(101) surface of α-cristobalite SiO2 with 4.9 Q³ silanols/nm², band of the Si-O stretch of OH bonded to Si (mixed with the motion of the slab's own bonds; 3 modes per cell) at the reacting site after the step O-H* + HfI4 → O-HfI3* + HI, 1.6 nm² per periodic cell by r²SCAN+rVV10 (remark: such values missed their lab check in r2SCAN+rVV10; the product may have lower forms) → harmonic wavenumber (intensity-weighted mean) 971 cm-1, harmonic wavenumber with D in place of H 949 cm-1